According to hybrid DFT (HSE06), Hf4Ta3NbN4 [I4mm] has an electronic density of states near the Fermi level (within about 0.4 eV) of 0.338 states/eV per atom and a ΔE_mix vs. P4/nmm HfNbN and P4/nmm HfTaN of -0.284 meV atom⁻¹. At the EV93 level, Pt2Zn4AlSi [P-6m2] shows an electronic density of states near the Fermi level (within about 0.2 eV) of 0.156 states/eV per atom. According to HSE12s, a (010) slab of Li2ZrO3 [Cmmm] (9.5 Å thick) has an ionization energy of 7.28 eV. According to PBEsol+DMFT, a neutral tellurium-on-chromium antisite defect in CsCrTe2 [R-3m] (simulation box of 28 atoms) has a largest long-lived d-shell local moment in the paramagnetic state of 3.541 μ_B and a largest equal-time local magnetic moment of any d shell of 3.720 μ_B. According to DFT-PBEsol, a neutral copper-on-palladium antisite defect (5-fold site) in La2Pd3CuAl4 [P-4m2] (30-atom simulation cell, with respect to the elemental phases) has a formation energy E_f of 1.19 eV. According to DFT-PBEsol, the (110) surface of Ti3CuZn2 [P4/mmm] (7.8 Å film) has a work function of 4.01 eV. According to DFT (LDA), Pt2Te2Se3S5 [P1] (remark: doubtful: it includes the strain energy of another functional's geometry) has a formation energy per atom of -0.20 eV/atom. According to DFT-PBEsol, MgSc2Ir [Fm-3m] has a calculated band-gap energy of 0.00 eV.